Calculated properties

Task: estimate the MACE-MPA-0 (machine-learned potential) result for the (11-20) surface of L11 CuNi (space group R-3m) (6.2 Å film).
Answer: surface energy 2.05 J/m2

Task: estimate the PBEsol result for the (0001) Cu2HfP2 surface (space group P-3m1) (t_film = 12.1 Å).
Answer: density of states within about 0.2 eV of the Fermi level 0.171 states/eV per atom

Q: What does LDA give for a nanosheet of 3R-ZnIn2S4 (thickness of 2 layers)?
A: The cleavage energy is 0.71 J/m2.

Q: What does PBE give for AuGaTe2 (space group P3m1)?
A: The density of states within about 0.4 eV of the Fermi level is 0.335 states/eV per atom, the shear modulus (Hill average) is 10.03 GPa, the Young's modulus (Hill average) is 27.84 GPa, the elastic constant C11 is 59.23 GPa, the elastic constant C12 is 45.99 GPa and the elastic constant C13 is 22.26 GPa.

Q: What does PBE give for the (11-20) PtCuAl3 surface (space group P3m1) (t_film = 4.2 Å)?
A: The density of states within about 0.2 eV of the Fermi level is 0.383 states/eV per atom.

Q: What does BLYP+D3(BJ) give for In6Al2P6SbAs (space group Cm)?
A: The volume is 26.0 Å³/atom.

Q: What does SevenNet-0 (machine-learned potential) give for SnSi (space group I-4m2)?
A: The volume is 22.2 Å³/atom.

Task: estimate the PBE result for the (110) CrFeNiCu surface (space group P4mm) (t_film = 6.9 Å) (remark: doubtful).
Answer: density of states within about 0.2 eV of the Fermi level 1.129 states/eV per atom, spin polarisation near the Fermi level -17.17 % and largest spin moment on one atom 2.824 μB

Q: What does r²SCAN+D3(BJ) give for the (110) surface plane of orthorhombic tridymite (SiO2) (space group C2221) (t_film = 13.1 Å) (remark: doubtful: it includes the strain energy of another functional's geometry)?
A: The surface energy is 1.95 J/m2.
In the lab, SiO2 (phase not stated) shows a mean surface energy of 0.2577 J/m² (powder, filler surface in air, sum of dispersion and polar components, gravimetric wetting measurement).

Q: What does PBEsol give for Ga2Al3InP4As2 (space group Cm)?
A: The volume is 21.9 Å³/atom.

Task: estimate the PBEsol result for the (010) Ga3AlP2As2 surface (space group Cm) (t_film = 5.9 Å).
Answer: electron affinity 5.04 eV

Task: estimate the PET-OMat-S (machine-learned potential) result for TiReFeCo (space group P4mm).
Answer: lowest optical phonon at the zone centre (negative if imaginary) 144.3 cm⁻¹

Q: What does PBE give for ScAlN2 (space group C2/m)?
A: The formation energy is -1.45 eV/atom.

Task: estimate the r2SCAN result for the (010) NiSi surface (space group Pmmn) (t_film = 13.1 Å).
Answer: surface energy 1.78 J/m2

Task: estimate the RPBE result for a film with its surfaces parallel to the (110) planes of TiO2 (ca. 8 Å thick, outermost oxygen exchanged for selenium).
Answer: density of states within about 0.2 eV of the Fermi level 0.528 states/eV per atom, spin polarisation near the Fermi level 80.43 % and largest spin moment on one atom 0.579 μB

Task: estimate the PBE+D3(BJ) result for a nanosheet of SnGeBi4Se8 (space group Cm) (1L) (remark: doubtful).
Answer: work function 5.57 eV

Task: estimate the PBE result for a neutral O-site vacancy (VO) (site 1 of 4) in LuScSi2O7 (space group C2) (33-atom simulation cell, with respect to the elemental phases) (remark: doubtful: it includes the strain energy of another functional's geometry).
Answer: formation energy 5.78 eV

Task: estimate the PBEsol result for the (001) CoPd surface (space group C2/m) (t_film = 8.7 Å).
Answer: density of states within about 0.2 eV of the Fermi level 1.292 states/eV per atom, spin polarisation near the Fermi level -77.53 % and largest spin moment on one atom 2.030 μB

Q: What does SevenNet-0 (machine-learned potential) give for Ta2Si (space group I4/mcm)?
A: The volume is 16.3 Å³/atom.

Task: estimate the PBE+D3(BJ) result for BiBr (space group C2/m).
Answer: theoretical band gap 0.51 eV

Task: estimate the r2SCAN result for the (010) PtPdSi2 surface (space group Pmn21) (t_film = 5.5 Å).
Answer: surface energy 1.64 J/m2

Task: estimate the PET-OMat-S (machine-learned potential) result for YThP4 (space group Pmn21).
Answer: highest zone-centre vibration of the computed cell 316.7 cm⁻¹

Task: estimate the r2SCAN result for the (100) surface of RuPtGeSi (space group P21) (9.6 Å film).
Answer: surface energy 0.90 J/m2

Q: What does PBE give for the (11-20) surface of InGaPSb (space group P3m1) (4.3 Å film)?
A: The mean distance to the nearest neighbour is 2.462 Å, the distance between the film's outermost nuclei is 3.251 Å and the shortest distance between two atoms is 2.324 Å.

Q: What does PBE+D3(BJ) give for Ga2TeSe (space group R3m)?
A: The volume is 27.0 Å³/atom.

Task: estimate the LDA result for the (11-20) surface of nickeline (NiAs) (space group P63/mmc) (7.3 Å film) (remark: doubtful: it includes the strain energy of another functional's geometry).
Answer: surface energy 1.35 J/m2

Q: What does SevenNet-0+D3(BJ) (machine-learned potential) give for Pb at the Ga position (PbGa) in Sc2InGaN4 (space group P21/m) (1 out of 4)?
A: The substitution energy is 3.01 eV.

Task: estimate the SevenNet-l3i5 (machine-learned potential) result for the (10-10) Ni2In3 surface (space group P-3m1) (t_film = 11.3 Å).
Answer: surface energy 0.95 J/m2

Q: What does PBE give for a (010) film of PtNiSi2 (about 12 Å thick (on the ordered crystal's own axes), with Co for the outermost Pt)?
A: The mean distance to the nearest neighbour is 2.282 Å, the height between the outermost atoms is 9.835 Å and the distance from a replaced site to the nearest atom of the rest of the film is 2.233 Å.

Q: What does r2SCAN give for B at the C position (BC) (next to 4 Hf and 2 Ti) in Hf3TiC4 (space group Pm-3m) (1 out of 16)?
A: The lattice constant a is 4.582 Å, the mean distance from the doped site to its 6 nearest neighbours is 2.326 Å and the change in volume per atom is 0.646 %.

Q: What does PBEsol give for Ta5NbFe7 (space group R3m)?
A: The density is 13.12 g/cm³, the mean distance to the nearest neighbour is 2.540 Å, the lattice constant a is 4.794 Å, the lattice constant c is 26.49 Å, the mean distance from Ta to its 14 nearest neighbours is 2.836 Å and the mean distance from Nb to its 14 nearest neighbours is 2.892 Å.

Q: What does PBEsol give for a neutral N-site vacancy (VN) (site 2 of 3) in YSc5N6 (space group P-3m1) (36-atom simulation cell, with respect to the elemental phases)?
A: The formation energy is 3.25 eV.